Calculated properties

conversion of adsorbed CH₃N(CH₂)NH₂ and adsorbed oxygen into adsorbed CH₃N(CH)NH₂ and adsorbed OH on Ru(0001) by optB88-vdW//rev-vdW-DF2 (remark: the same calculation in rev-vdW-DF2 missed its lab check) -> activation barrier from reactants adsorbed at infinite separation 1.65 eV
conversion of adsorbed MoCl₅ and adsorbed boron into adsorbed MoCl₄ and adsorbed BCl on Mo(110) by r2SCAN+rVV10//rev-vdW-DF2 (remark: the same calculation in rev-vdW-DF2 missed its lab check; a lower path, on which other bonds change too, may exist; only an estimate, as no saddle converged) -> activation barrier from reactants adsorbed at infinite separation 0.86 eV
reaction Rh(EtCp)(cod)* + O* → Rh(cod)* + cyclo[C(CH2CH3)(O)CHCHCHCH]* on Rh(111), cod: 1,5-cyclooctadiene by optB88-vdW//rev-vdW-DF2 (remark: the same calculation in rev-vdW-DF2 missed its lab check; the path may rise further; only an estimate, as no saddle converged) -> activation barrier from reactants adsorbed at infinite separation 0.73 eV
the reaction Ir(CH2CHCH2)* + O* → Ir(CH2CHCH)* + OH* on Ir(211) by r2SCAN+rVV10//rev-vdW-DF2 (remark: the same calculation in rev-vdW-DF2 missed its lab check) -> activation barrier from reactants adsorbed at infinite separation 1.45 eV